Simulation summary

When Al5InP4As2 (Cm) is calculated with PBE+D3, the volume is 22.3 Å³/atom.